Relaxed structures from a DFT study of these cases:
- the reaction Ga(OiPr)* + iPrOH(g) → Ga(OiPr)2* + H* (on O) at a top Ga atom (originally bonded to 3 O) on bare β-Ga2O3(010)
- a top Ga atom (originally bonded to 3 O) carrying 1 OiPr (the surface has 1 H on its O atoms) on bare β-Ga2O3(010)
- a top Ga atom (originally bonded to 3 O) carrying 2 OiPr (the surface has 2 H on its O atoms) on bare β-Ga2O3(010)

They can include metastable forms and reference structures, such as a clean host or a free molecule. Learned potentials proposed many of the starting structures, and made any amorphous part.

A slab (C6Ga48H16O74), relaxed in r2SCAN+rVV10 with the first 40 atoms held:
144
Lattice="11.595 0 0 -2.9132 11.8541 0 0 0 27.5" pbc="T T F"
O 1.456 0.069 6.014
O 7.253 0.069 6.014
O 1.499 3.641 6.036
O 7.296 3.641 6.036
O 4.134 3.983 6
O 9.931 3.983 6
O -1.263 7.878 6
O 4.535 7.878 6
O 1.372 8.219 6.035
O 7.17 8.219 6.035
O 1.416 11.791 6.014
O 7.213 11.791 6.014
Ga 1.415 1.8 6.404
Ga 7.213 1.8 6.404
Ga -0.049 4.481 6.366
Ga 5.748 4.481 6.366
Ga 2.92 7.38 6.366
Ga 8.718 7.38 6.366
Ga 1.456 10.06 6.404
Ga 7.253 10.06 6.404
Ga 4.34 0.983 7.488
Ga 10.137 0.983 7.488
Ga 3.006 4.064 7.471
Ga 8.803 4.064 7.471
Ga -0.135 7.796 7.471
Ga 5.663 7.796 7.471
Ga -1.469 10.877 7.488
Ga 4.329 10.877 7.488
O 0.099 5.854 7.574
O 5.896 5.854 7.574
O 2.772 6.006 7.574
O 8.57 6.006 7.574
O 0.068 2.008 7.723
O 5.866 2.008 7.723
O 2.818 2.07 7.684
O 8.616 2.07 7.684
O 0.053 9.79 7.684
O 5.85 9.79 7.684
O 2.803 9.852 7.722
O 8.6 9.852 7.722
O 4.202 4.083 9.01
O 10.004 4.079 9.042
O 4.296 0.02 9.116
O 10.084 0.011 9.11
O 1.532 3.86 9.132
O 7.386 3.897 9.072
O -1.297 7.809 9.063
O 4.481 7.755 9.069
O 1.31 8.001 9.135
O 7.089 7.979 9.128
O -1.428 11.835 9.095
O 4.376 11.824 9.136
Ga 7.141 1.891 9.213
Ga 0.013 4.938 9.205
Ga 5.825 4.921 9.196
Ga 2.848 6.944 9.186
Ga 8.668 6.982 9.165
Ga 1.562 9.98 9.237
Ga 1.316 1.882 9.277
Ga 7.311 9.964 9.251
Ga 3.006 3.977 10.458
Ga 8.811 4.069 10.501
Ga 5.66 7.763 10.545
Ga 4.329 1.051 10.645
O 2.777 2.062 10.608
O 8.572 2.072 10.636
O 2.718 5.871 10.642
Ga -0.113 7.838 10.551
Ga -1.476 10.835 10.604
Ga 10.09 0.996 10.663
O 5.93 1.96 10.664
O 0.044 5.936 10.734
O 8.677 5.992 10.675
O 0.11 9.808 10.707
O 5.857 9.757 10.7
O 2.741 9.979 10.733
O 8.508 9.96 10.741
Ga 4.347 10.875 10.721
O 0.131 1.804 10.783
O 5.817 5.853 10.761
O 7.44 3.978 11.95
O 4.08 4.047 11.988
O 10.08 4.01 12.027
O 4.338 7.742 12.085
O 7.125 7.95 12.123
O -1.384 7.959 12.107
O 1.396 7.956 12.138
Ga 7.156 1.998 12.214
O -1.336 11.76 12.233
O 7.033 11.852 12.22
O 4.34 0.096 12.264
O 7.264 0.073 12.289
O 1.385 3.707 12.319
Ga 5.751 4.644 12.308
Ga 0.014 4.955 12.341
Ga 2.817 6.697 12.289
Ga 8.689 6.924 12.274
Ga 1.556 10.028 12.264
Ga 7.271 9.959 12.323
Ga 1.076 1.777 12.484
H 3.52 9.031 12.999
Ga 8.784 4.104 13.325
Ga 5.683 7.763 13.341
O 5.815 2.672 13.364
Ga 2.896 3.952 13.437
Ga -0.008 7.745 13.388
Ga -1.497 10.368 13.403
O 3.021 9.704 13.512
Ga 4.602 1.348 13.646
O 8.555 2.33 13.668
O 5.718 9.559 13.674
Ga 9.885 1.049 13.771
O 2.878 5.722 13.812
O 8.477 5.84 13.77
O -0.083 6.021 13.813
O 5.949 5.953 13.772
O 0.113 9.596 13.757
O 8.487 9.83 13.765
O -0.037 1.649 13.935
O 2.948 2.167 13.886
H 6.966 5.892 13.948
Ga 4.391 10.997 13.906
O 5.718 0.176 14.725
O 8.755 0.003 14.952
H 7.188 10.366 15.458
H 3.439 0.901 16.014
H 0.732 10.987 15.983
C 6.559 11.091 15.976
H 11.066 0.708 16.123
C 5.494 0.222 16.151
H 5.541 2.371 16.326
H 4.895 9.737 16.285
C 4.011 0.061 16.427
H 7.124 1.598 16.435
H 3.1 11.212 16.575
C 6.076 1.501 16.721
C 10.331 0.209 16.762
C 5.575 10.369 16.866
H 9.712 0.969 17.245
H 3.822 0.036 17.502
H 6.116 9.71 17.548
H 4.992 11.071 17.465
H 7.969 11.524 17.536
H 5.993 1.514 17.81

A slab (C6Ga48H16O74), relaxed in r2SCAN+rVV10 with the first 40 atoms held:
144
Lattice="11.595 0 0 -2.9132 11.8541 0 0 0 27.5" pbc="T T F"
O 1.456 0.069 6.014
O 7.253 0.069 6.014
O 1.499 3.641 6.036
O 7.296 3.641 6.036
O 4.134 3.983 6
O 9.931 3.983 6
O -1.263 7.878 6
O 4.535 7.878 6
O 1.372 8.219 6.035
O 7.17 8.219 6.035
O 1.416 11.791 6.014
O 7.213 11.791 6.014
Ga 1.415 1.8 6.404
Ga 7.213 1.8 6.404
Ga -0.049 4.481 6.366
Ga 5.748 4.481 6.366
Ga 2.92 7.38 6.366
Ga 8.718 7.38 6.366
Ga 1.456 10.06 6.404
Ga 7.253 10.06 6.404
Ga 4.34 0.983 7.488
Ga 10.137 0.983 7.488
Ga 3.006 4.064 7.471
Ga 8.803 4.064 7.471
Ga -0.135 7.796 7.471
Ga 5.663 7.796 7.471
Ga -1.469 10.877 7.488
Ga 4.329 10.877 7.488
O 0.099 5.854 7.574
O 5.896 5.854 7.574
O 2.772 6.006 7.574
O 8.57 6.006 7.574
O 0.068 2.008 7.723
O 5.866 2.008 7.723
O 2.818 2.07 7.684
O 8.616 2.07 7.684
O 0.053 9.79 7.684
O 5.85 9.79 7.684
O 2.803 9.852 7.722
O 8.6 9.852 7.722
O 4.202 4.084 9.009
O 10.005 4.079 9.042
O 4.297 0.02 9.118
O 10.084 0.012 9.111
O 1.53 3.859 9.134
O 7.387 3.898 9.07
O -1.297 7.811 9.064
O 4.48 7.754 9.069
O 1.309 8.002 9.136
O 7.088 7.978 9.127
O -1.428 11.835 9.096
O 4.375 11.824 9.134
Ga 7.144 1.891 9.211
Ga 0.013 4.94 9.206
Ga 5.825 4.921 9.196
Ga 2.847 6.945 9.185
Ga 8.668 6.983 9.164
Ga 1.561 9.979 9.237
Ga 1.316 1.881 9.281
Ga 7.309 9.963 9.25
Ga 3.005 3.978 10.454
Ga 8.812 4.071 10.499
Ga 5.659 7.759 10.546
Ga 4.33 1.051 10.645
O 2.779 2.062 10.606
O 8.574 2.071 10.633
O 2.711 5.872 10.641
Ga -0.115 7.839 10.553
Ga -1.479 10.836 10.605
Ga 10.092 0.994 10.666
O 5.929 1.964 10.66
O 0.04 5.937 10.735
O 8.679 5.994 10.674
O 0.109 9.81 10.709
O 5.856 9.755 10.696
O 2.738 9.981 10.735
O 8.506 9.96 10.741
Ga 4.346 10.873 10.717
O 0.135 1.797 10.791
O 5.815 5.848 10.764
O 7.444 3.98 11.944
O 10.08 4.007 12.026
O 4.066 4.057 11.988
O 4.332 7.743 12.085
O 7.122 7.945 12.119
O -1.385 7.961 12.11
O 1.396 7.957 12.141
Ga 7.159 2.001 12.206
O -1.335 11.755 12.237
O 7.032 11.852 12.224
O 4.348 0.101 12.271
O 7.266 0.077 12.279
O 1.374 3.704 12.324
Ga 5.748 4.63 12.313
Ga 0.01 4.957 12.342
Ga 2.815 6.694 12.288
Ga 8.688 6.924 12.275
Ga 1.55 10.029 12.263
Ga 7.266 9.958 12.322
Ga 1.079 1.771 12.499
H 3.51 9.043 13.015
O 5.808 2.696 13.343
Ga 8.783 4.102 13.323
Ga 5.68 7.761 13.336
Ga 2.883 3.953 13.435
Ga -0.008 7.746 13.392
Ga -1.501 10.357 13.402
O 3.012 9.722 13.521
Ga 4.603 1.361 13.642
O 8.549 2.327 13.669
O 5.713 9.56 13.658
Ga 9.881 1.046 13.778
O 2.869 5.723 13.816
O 8.476 5.838 13.769
O -0.088 6.022 13.815
O 5.945 5.951 13.772
O 0.112 9.598 13.76
O 8.482 9.82 13.762
O -0.042 1.641 13.948
O 2.935 2.159 13.869
H 6.96 5.891 13.948
Ga 4.391 11.007 13.898
O 5.782 0.258 14.733
O 5.836 11.847 14.956
H 7.216 10.382 15.436
H 5.81 2.628 15.978
C 6.546 11.058 15.968
C 5.753 0.479 16.162
H 10.985 0.727 16.218
H 4.169 1.957 16.164
H 4.89 9.667 16.165
H 6.792 0.437 16.497
C 5.217 1.861 16.477
H 2.406 10.246 16.531
H 0.985 11.291 16.48
C 10.257 0.173 16.818
C 5.571 10.247 16.796
C 2.026 11.23 16.811
H 9.593 0.888 17.313
H 6.126 9.528 17.402
H 4.982 10.87 17.472
H 5.244 2.038 17.554
H 7.896 11.481 17.586
H 2.048 11.318 17.9

A slab (C6Ga48H16O74), relaxed in r2SCAN+rVV10 with the first 40 atoms held:
144
Lattice="11.595 0 0 -2.9132 11.8541 0 0 0 27.5" pbc="T T F"
O 1.456 0.069 6.014
O 7.253 0.069 6.014
O 1.499 3.641 6.036
O 7.296 3.641 6.036
O 4.134 3.983 6
O 9.931 3.983 6
O -1.263 7.878 6
O 4.535 7.878 6
O 1.372 8.219 6.035
O 7.17 8.219 6.035
O 1.416 11.791 6.014
O 7.213 11.791 6.014
Ga 1.415 1.8 6.404
Ga 7.213 1.8 6.404
Ga -0.049 4.481 6.366
Ga 5.748 4.481 6.366
Ga 2.92 7.38 6.366
Ga 8.718 7.38 6.366
Ga 1.456 10.06 6.404
Ga 7.253 10.06 6.404
Ga 4.34 0.983 7.488
Ga 10.137 0.983 7.488
Ga 3.006 4.064 7.471
Ga 8.803 4.064 7.471
Ga -0.135 7.796 7.471
Ga 5.663 7.796 7.471
Ga -1.469 10.877 7.488
Ga 4.329 10.877 7.488
O 0.099 5.854 7.574
O 5.896 5.854 7.574
O 2.772 6.006 7.574
O 8.57 6.006 7.574
O 0.068 2.008 7.723
O 5.866 2.008 7.723
O 2.818 2.07 7.684
O 8.616 2.07 7.684
O 0.053 9.79 7.684
O 5.85 9.79 7.684
O 2.803 9.852 7.722
O 8.6 9.852 7.722
O 4.173 4.105 9.02
O 9.997 4.089 9.046
O 4.308 0.012 9.111
O 7.38 3.897 9.059
O 4.492 7.742 9.089
O -1.302 7.809 9.063
O 1.304 7.999 9.14
O 7.081 7.974 9.146
O -1.422 11.832 9.104
O 4.393 11.815 9.145
O 7.177 11.852 9.094
Ga 7.142 1.886 9.203
O 1.509 3.872 9.152
Ga 5.814 4.915 9.192
Ga -0.002 4.965 9.213
Ga 2.846 6.943 9.198
Ga 8.665 6.983 9.17
Ga 7.314 9.948 9.197
Ga 1.558 9.97 9.235
Ga 1.319 1.88 9.291
Ga 2.966 4.006 10.466
Ga 8.788 4.074 10.494
Ga 10.094 1.015 10.625
Ga 4.321 1.051 10.632
O 5.913 1.976 10.636
O 2.774 2.062 10.593
O 8.567 2.064 10.609
Ga 5.64 7.715 10.603
Ga -0.144 7.874 10.578
O 8.575 9.914 10.647
Ga -1.419 10.856 10.636
O 2.703 5.926 10.697
O 0.015 5.975 10.736
O 8.646 5.999 10.686
O 5.884 9.744 10.731
O 0.135 9.811 10.704
O 2.799 9.941 10.687
Ga 4.377 10.875 10.74
O 0.151 1.756 10.811
O 5.812 5.805 10.774
O 7.431 3.936 11.938
O 4.022 4.013 11.993
O 10.061 3.991 11.999
O 4.407 7.735 12.131
O -1.454 7.992 12.135
Ga 7.37 9.936 12.091
O 6.96 11.798 12.121
O 4.307 0.08 12.25
Ga 7.133 1.991 12.183
O 1.327 8.033 12.222
O 7.054 7.953 12.21
O 7.198 0.086 12.297
O 1.313 3.716 12.297
Ga 5.715 4.545 12.295
Ga -0.031 4.978 12.323
Ga 2.806 6.833 12.335
Ga 8.637 6.909 12.299
Ga 1.768 9.991 12.266
O -1.414 11.669 12.318
Ga 1.06 1.751 12.558
O 5.762 2.627 13.325
Ga 8.783 4.059 13.314
Ga 2.799 4.019 13.401
Ga 5.621 7.568 13.485
Ga -0.1 7.752 13.478
Ga -1.663 10.267 13.494
Ga 4.456 1.398 13.604
O 2.954 9.767 13.643
Ga 9.799 0.929 13.698
O 8.528 2.282 13.65
O 8.221 9.893 13.741
O 2.789 2.187 13.799
O 5.927 5.741 13.766
O 2.85 5.772 13.809
O 8.467 5.791 13.768
O -0.128 6.006 13.804
O -0.141 1.563 13.936
H 6.932 5.721 13.955
Ga 3.936 11.211 13.99
O -0.202 9.459 14.131
O 5.658 11.643 14.735
O 5.712 8.777 14.789
H 6.607 9.156 14.771
O 5.438 0.387 14.924
H 1.096 10.763 15.258
C 1.702 11.448 15.855
H 3.07 1.12 15.976
H 10.849 0.379 16.084
H 7.664 10.481 16.113
H 3.223 9.943 16.195
C 5.85 11.664 16.189
H 7.249 1.345 16.413
H 8.91 1.946 16.442
C 7.312 11.434 16.504
C 3.736 0.553 16.631
H 5.269 10.823 16.573
C 8.26 1.124 16.755
C 2.59 10.63 16.765
H 4.345 1.257 17.203
H 0.198 11.845 17.329
H 1.964 10.009 17.409
H 3.201 11.271 17.402
H 7.452 11.445 17.587
H 8.268 1.086 17.846

A slab (C6Ga48H16O74), relaxed in r2SCAN+rVV10 with the first 40 atoms held:
144
Lattice="11.595 0 0 -2.9132 11.8541 0 0 0 27.5" pbc="T T F"
O 1.456 0.069 6.014
O 7.253 0.069 6.014
O 1.499 3.641 6.036
O 7.296 3.641 6.036
O 4.134 3.983 6
O 9.931 3.983 6
O -1.263 7.878 6
O 4.535 7.878 6
O 1.372 8.219 6.035
O 7.17 8.219 6.035
O 1.416 11.791 6.014
O 7.213 11.791 6.014
Ga 1.415 1.8 6.404
Ga 7.213 1.8 6.404
Ga -0.049 4.481 6.366
Ga 5.748 4.481 6.366
Ga 2.92 7.38 6.366
Ga 8.718 7.38 6.366
Ga 1.456 10.06 6.404
Ga 7.253 10.06 6.404
Ga 4.34 0.983 7.488
Ga 10.137 0.983 7.488
Ga 3.006 4.064 7.471
Ga 8.803 4.064 7.471
Ga -0.135 7.796 7.471
Ga 5.663 7.796 7.471
Ga -1.469 10.877 7.488
Ga 4.329 10.877 7.488
O 0.099 5.854 7.574
O 5.896 5.854 7.574
O 2.772 6.006 7.574
O 8.57 6.006 7.574
O 0.068 2.008 7.723
O 5.866 2.008 7.723
O 2.818 2.07 7.684
O 8.616 2.07 7.684
O 0.053 9.79 7.684
O 5.85 9.79 7.684
O 2.803 9.852 7.722
O 8.6 9.852 7.722
O 4.183 4.1 9.015
O 10 4.088 9.045
O 4.304 0.014 9.116
O 1.515 3.874 9.149
O 7.385 3.894 9.057
O 4.493 7.748 9.091
O -1.299 7.804 9.06
O 1.31 8.003 9.138
O 7.083 7.973 9.148
O -1.427 11.845 9.092
O 7.176 11.85 9.093
Ga 7.142 1.88 9.203
Ga 5.821 4.915 9.193
Ga 0.001 4.963 9.212
Ga 2.849 6.946 9.195
Ga 8.667 6.982 9.17
Ga 7.309 9.947 9.198
O 4.388 11.807 9.152
Ga 1.317 1.889 9.289
Ga 1.568 9.974 9.256
Ga 2.979 4.006 10.457
Ga 8.795 4.072 10.492
Ga 4.32 1.048 10.641
Ga 10.092 1.007 10.624
O 5.914 1.975 10.637
O 2.773 2.066 10.596
O 8.569 2.058 10.61
Ga 5.648 7.715 10.601
Ga -0.133 7.874 10.566
O 8.582 9.914 10.64
Ga -1.416 10.86 10.61
O 2.713 5.921 10.686
O 0.022 5.972 10.736
O 8.653 5.999 10.687
O 5.888 9.744 10.737
O 0.123 9.811 10.696
O 2.768 9.965 10.74
O 0.137 1.78 10.802
O 5.817 5.802 10.777
Ga 4.366 10.862 10.751
O 7.446 3.94 11.929
O 4.009 4.028 11.995
O 10.07 3.992 12.004
O 4.424 7.738 12.131
O -1.44 7.98 12.13
Ga 7.398 9.928 12.098
O 6.981 11.788 12.127
Ga 7.141 1.993 12.176
O 1.359 8.015 12.186
O 7.075 7.957 12.216
O 4.321 0.107 12.276
O 7.215 0.09 12.302
O 1.308 3.715 12.322
Ga 5.718 4.526 12.301
Ga -0.029 4.986 12.329
Ga 2.83 6.824 12.322
Ga 8.651 6.902 12.303
O -1.4 11.715 12.274
Ga 1.721 9.997 12.351
Ga 1.043 1.769 12.544
O 5.766 2.678 13.298
Ga 8.786 4.054 13.311
Ga 2.8 4.029 13.415
Ga -0.059 7.759 13.432
Ga -1.598 10.309 13.442
Ga 5.637 7.56 13.482
Ga 4.463 1.438 13.603
O 8.53 2.275 13.65
Ga 9.808 0.927 13.697
O 2.965 9.769 13.689
O 8.306 9.887 13.73
O 2.805 2.211 13.85
O 5.935 5.735 13.765
O 2.854 5.784 13.811
O 8.476 5.784 13.774
O -0.121 6.024 13.811
O -0.133 1.556 13.944
O -0.041 9.547 13.913
H 6.94 5.715 13.954
Ga 3.965 11.202 13.986
H 6.665 9.136 14.748
O 5.69 11.62 14.735
O 5.766 8.77 14.783
O 5.546 0.482 14.877
H 1.363 10.249 15.915
H 0.203 11.583 15.863
H 10.909 0.024 16.074
C 5.856 11.663 16.188
C 5.132 0.345 16.262
H 7.563 1.607 16.258
H 3.845 2.072 16.279
H 7.46 10.198 16.268
H 9.297 1.887 16.418
C 1.091 11.197 16.375
H 5.544 2.441 16.634
H 5.136 10.942 16.591
C 7.258 11.227 16.556
C 8.48 1.212 16.691
C 4.746 1.714 16.788
H 3.092 11.83 16.809
H 0.83 11.037 17.423
H 7.391 11.32 17.636
H 8.397 1.213 17.78
H 4.52 1.66 17.854

A slab (C6Ga48H16O74), relaxed in r2SCAN+rVV10 with the first 40 atoms held:
144
Lattice="11.595 0 0 -2.9132 11.8541 0 0 0 27.5" pbc="T T F"
O 1.456 0.069 6.014
O 7.253 0.069 6.014
O 1.499 3.641 6.036
O 7.296 3.641 6.036
O 4.134 3.983 6
O 9.931 3.983 6
O -1.263 7.878 6
O 4.535 7.878 6
O 1.372 8.219 6.035
O 7.17 8.219 6.035
O 1.416 11.791 6.014
O 7.213 11.791 6.014
Ga 1.415 1.8 6.404
Ga 7.213 1.8 6.404
Ga -0.049 4.481 6.366
Ga 5.748 4.481 6.366
Ga 2.92 7.38 6.366
Ga 8.718 7.38 6.366
Ga 1.456 10.06 6.404
Ga 7.253 10.06 6.404
Ga 4.34 0.983 7.488
Ga 10.137 0.983 7.488
Ga 3.006 4.064 7.471
Ga 8.803 4.064 7.471
Ga -0.135 7.796 7.471
Ga 5.663 7.796 7.471
Ga -1.469 10.877 7.488
Ga 4.329 10.877 7.488
O 0.099 5.854 7.574
O 5.896 5.854 7.574
O 2.772 6.006 7.574
O 8.57 6.006 7.574
O 0.068 2.008 7.723
O 5.866 2.008 7.723
O 2.818 2.07 7.684
O 8.616 2.07 7.684
O 0.053 9.79 7.684
O 5.85 9.79 7.684
O 2.803 9.852 7.722
O 8.6 9.852 7.722
O 4.205 4.085 9.035
O 10.009 4.093 9.026
O -1.344 7.785 9.029
O 4.457 7.782 9.032
O 4.303 0.019 9.122
O 10.095 0.015 9.112
O 1.561 3.876 9.122
O 7.355 3.873 9.125
O 1.306 7.992 9.126
O 7.101 7.984 9.119
O -1.422 11.84 9.114
O 4.352 11.834 9.126
Ga 0.031 4.926 9.186
Ga 5.818 4.929 9.188
Ga 2.849 6.934 9.182
Ga 8.635 6.937 9.174
Ga 1.56 9.98 9.25
Ga 1.315 1.886 9.274
Ga 7.114 1.88 9.284
Ga 7.338 9.974 9.269
Ga 3.022 3.995 10.499
Ga 8.826 3.973 10.474
Ga -0.156 7.866 10.475
Ga 5.635 7.87 10.502
O 2.78 2.088 10.622
O 8.585 2.077 10.611
O 5.871 9.777 10.616
Ga 4.287 1.014 10.668
Ga 10.086 0.989 10.667
O 2.799 5.904 10.677
O 8.608 5.89 10.676
O 0.043 5.966 10.69
O 5.838 5.962 10.686
O 0.111 9.791 10.666
Ga -1.435 10.87 10.668
Ga 4.367 10.852 10.678
O 0.095 1.884 10.758
O 5.91 1.863 10.79
O 2.752 9.968 10.769
O 8.555 9.983 10.754
O 10.003 4.009 12.038
O -1.36 7.894 12.006
O 4.193 4.013 12.053
O 4.44 7.86 12.056
O 7.253 8.005 12.116
O 1.542 0.039 12.219
O 1.375 3.866 12.152
O 7.164 3.862 12.169
Ga 8.703 6.92 12.195
O 1.46 7.993 12.18
O 1.308 11.845 12.248
O 7.072 11.833 12.243
Ga -0.056 4.999 12.273
Ga 5.714 5.01 12.287
Ga 2.925 6.849 12.272
Ga 1.617 9.971 12.307
O 4.372 11.827 12.281
Ga 1.053 1.908 12.445
Ga 7.596 9.971 12.448
Ga 6.815 1.868 12.508
Ga 8.637 4.025 13.285
Ga 2.85 4.115 13.35
Ga -0.037 7.812 13.313
Ga 5.798 7.75 13.337
Ga 4.01 1.109 13.729
Ga 9.875 1.103 13.73
O 2.642 2.35 13.735
O 8.442 2.283 13.699
O 6.024 9.519 13.703
O 0.196 9.598 13.673
Ga -1.235 10.795 13.718
Ga 4.725 10.795 13.745
O 2.774 5.848 13.778
O 8.84 5.826 13.776
O 5.909 6.027 13.776
O -0.247 6.072 13.787
O 8.807 9.944 13.844
O -0.103 1.825 13.897
O 5.64 1.793 13.928
O 3.03 10.005 13.945
H 9.857 5.925 13.969
O 8.758 0.004 14.864
O 2.708 0.088 14.868
H 3.865 7.553 14.97
H 2.154 0.851 15.105
H 1.783 8.841 15.073
C 2.716 9.385 15.226
C 3.781 8.396 15.665
H 4.754 8.877 15.811
H 7.878 10.617 15.979
H 1.624 11.086 15.977
H 11.031 0.501 16.245
C 2.476 10.47 16.256
C 6.06 11.73 16.29
H 3.356 11.114 16.351
C 7.53 11.481 16.549
H 3.489 7.957 16.621
H 5.489 10.854 16.617
H 7.409 1.317 16.679
H 9.041 1.99 16.678
C 8.442 1.122 16.97
H 2.276 10.032 17.236
H 7.703 11.316 17.614
H 8.5 1.017 18.055

A slab (C6Ga48H16O74), relaxed in r2SCAN+rVV10 with the first 40 atoms held:
144
Lattice="11.595 0 0 -2.9132 11.8541 0 0 0 27.5" pbc="T T F"
O 1.456 0.069 6.014
O 7.253 0.069 6.014
O 1.499 3.641 6.036
O 7.296 3.641 6.036
O 4.134 3.983 6
O 9.931 3.983 6
O -1.263 7.878 6
O 4.535 7.878 6
O 1.372 8.219 6.035
O 7.17 8.219 6.035
O 1.416 11.791 6.014
O 7.213 11.791 6.014
Ga 1.415 1.8 6.404
Ga 7.213 1.8 6.404
Ga -0.049 4.481 6.366
Ga 5.748 4.481 6.366
Ga 2.92 7.38 6.366
Ga 8.718 7.38 6.366
Ga 1.456 10.06 6.404
Ga 7.253 10.06 6.404
Ga 4.34 0.983 7.488
Ga 10.137 0.983 7.488
Ga 3.006 4.064 7.471
Ga 8.803 4.064 7.471
Ga -0.135 7.796 7.471
Ga 5.663 7.796 7.471
Ga -1.469 10.877 7.488
Ga 4.329 10.877 7.488
O 0.099 5.854 7.574
O 5.896 5.854 7.574
O 2.772 6.006 7.574
O 8.57 6.006 7.574
O 0.068 2.008 7.723
O 5.866 2.008 7.723
O 2.818 2.07 7.684
O 8.616 2.07 7.684
O 0.053 9.79 7.684
O 5.85 9.79 7.684
O 2.803 9.852 7.722
O 8.6 9.852 7.722
O 4.207 4.085 9.034
O 10.011 4.093 9.023
O -1.344 7.785 9.029
O 4.456 7.781 9.03
O 4.302 0.019 9.122
O 10.095 0.017 9.113
O 1.562 3.876 9.122
O 7.356 3.873 9.125
O 1.305 7.992 9.126
O 7.102 7.984 9.119
O -1.421 11.84 9.114
O 4.351 11.833 9.13
Ga 0.033 4.927 9.186
Ga 5.819 4.929 9.189
Ga 2.848 6.935 9.181
Ga 8.635 6.937 9.174
Ga 1.559 9.98 9.248
Ga 1.315 1.886 9.273
Ga 7.113 1.878 9.284
Ga 7.337 9.976 9.27
Ga 3.025 3.995 10.498
Ga 8.828 3.973 10.468
Ga -0.156 7.866 10.476
Ga 5.634 7.871 10.5
O 2.78 2.089 10.622
O 8.583 2.079 10.61
O 5.868 9.777 10.609
Ga 4.285 1.012 10.669
Ga 10.085 0.991 10.668
O 2.796 5.903 10.675
O 8.607 5.889 10.676
O 0.042 5.966 10.691
O 5.841 5.964 10.685
O 0.11 9.791 10.666
Ga -1.437 10.87 10.668
Ga 4.366 10.851 10.684
O 0.095 1.882 10.756
O 5.908 1.863 10.791
O 2.75 9.967 10.768
O 8.551 9.988 10.758
O 10.003 4.005 12.034
O -1.365 7.894 12.006
O 4.195 4.017 12.054
O 4.436 7.86 12.051
O 7.254 8.008 12.119
O 1.545 0.038 12.218
O 1.373 3.864 12.152
O 7.154 3.861 12.176
Ga 8.699 6.918 12.197
O 1.455 7.992 12.179
O 7.066 11.835 12.245
Ga -0.057 4.999 12.273
Ga 5.712 5.021 12.29
Ga 2.922 6.849 12.268
Ga 1.615 9.971 12.305
O 1.31 11.846 12.25
O 4.365 11.825 12.289
Ga 1.057 1.905 12.442
Ga 6.812 1.865 12.507
Ga 7.597 9.976 12.455
Ga 8.635 4.021 13.276
Ga 2.849 4.114 13.347
Ga -0.043 7.815 13.313
Ga 5.794 7.769 13.334
Ga 4.015 1.104 13.736
Ga 9.881 1.095 13.733
O 2.65 2.349 13.731
O 8.441 2.276 13.689
O 6.019 9.546 13.673
O 0.193 9.6 13.672
Ga -1.239 10.797 13.722
O 2.767 5.847 13.773
O 8.84 5.819 13.775
O 5.907 6.043 13.775
O -0.251 6.073 13.786
Ga 4.721 10.817 13.773
O -0.099 1.823 13.892
O 5.653 1.767 13.945
O 3.035 9.988 13.943
O 8.799 9.962 13.857
H 9.859 5.921 13.965
O 8.781 0.004 14.917
O 2.71 0.091 14.87
H 3.915 7.481 14.911
H 1.834 8.675 14.952
H 2.156 0.854 15.107
C 2.717 9.277 15.174
C 3.821 8.326 15.6
H 4.781 8.832 15.729
H 9.273 2.49 15.994
H 1.461 10.84 15.957
C 2.347 10.28 16.247
C 8.543 0.467 16.276
H 7.509 0.828 16.319
H 3.165 10.986 16.416
H 10.524 1.311 16.451
C 9.482 1.611 16.603
H 3.56 7.879 16.562
H 5.186 10.331 17.026
H 6.884 10.802 17.127
H 2.142 9.774 17.193
C 5.858 11.162 17.227
H 9.365 1.895 17.65
H 5.692 11.483 18.257
